First-principles data

apatite-type SVAP, substitutional Mo on the vanadium site (Mo_{V}) | r2SCAN with HSE06 band edges | (+/0) charge transition level above the VBM 4.38 eV | (+/0) charge transition level below the CBM 1.28 eV | (0/-) charge transition level above the VBM 5.23 eV | (0/-) charge transition level below the CBM 0.43 eV
rhombohedral BTO, Ru in an interstitial position (Ru_{i}) | r2SCAN with HSE06 band edges (remark: further charges may be stable) | unpaired-spin count for q = +4 4 | unpaired-spin count for q = +3 3 | unpaired-spin count for q = +2 2 | unpaired-spin count for q = +1 1 | unpaired-spin count for q = 0 0.00